- Ti3Ru intermetallic (P4/mmm): WC calculated bandgap 0.00 eV
- Ga5 N4 Sb1 (R3m): r2SCAN+rVV10 cell length a 3.170 Å, unit cell dimension c 49.83 Å, mass density 6.048 g/cm3, mean NN distance 2.024 Å, shortest Sb–neighbor distance in the first coordination shell 2.698 Å, first-shell Sb bond distance (max.) 2.698 Å